First-principles data

DFT-r2SCAN gives a tin substitutional on antimony (Sn<sub>Sb</sub>) in Y<sub>6</sub>FeSb<sub>2</sub> (P-62m) (25% Sn doping) an average DOS within approximately ±0.4 eV of the Fermi level of 0.793 states/eV per atom, an electron spin polarization in an energy window around E<sub>F</sub> of 1.01 %, a M<sub>tot</sub> per cell of 2.238 μ_B and a largest local magnetic moment (spin contribution) of 2.540 μ_B. DFT-r2SCAN predicts that the (11-20) HgAsP surface (R3m) (slab thickness = 3.5 Å) has a theoretical bandgap energy of 0.0 eV. DFT-PBEsol gives a neutral Bi vacancy (site 2 of 3) in MgBi4O8 (P-1) (26-atom cell, from the pure elements) a formation energy of 5.6 eV. DFT-PBEsol predicts that a thin (100)-oriented layer of PdZrSb<sub>2</sub> (roughly 8 angstroms thick, using the ordered phase's crystallographic axes, outermost antimony atoms replaced by tin) has a vacuum work function of 4.3 eV. SG4 gives Ca<sub>2</sub>LaYGa<sub>4</sub>Si<sub>4</sub> (C2/m) an average DOS within approximately ±0.4 eV of the Fermi level of 0.358 states/eV per atom. DFT-r2SCAN predicts that the (10-10) Co<sub>3</sub>Si<sub>2</sub> surface (P-3m1) (slab thickness = 9.7 Å) has a vacuum work function of 4.6 eV. HISS gives the (110) K<sub>3</sub>BP<sub>2</sub> surface (C2/c) (slab thickness = 6.2 Å) a theoretical bandgap energy of 2.0 eV. DFT-HSE06 gives Al<sub>8</sub>As<sub>7</sub>Sb (Pmm2) a theoretical widest band gap in the vicinity of the Fermi level of 1.635 eV and a theoretical HOMO-LUMO energy gap ΔE<sub>HL</sub> of 1.635 eV.